DFT results

Task: estimate the r²SCAN result for Ba2RhPdIn4 in #38.
Answer: bulk modulus B 45 GPa

Q: What does r2SCAN+U give for MgMn4O8 in #7?
A: The bulk modulus B is 134 GPa.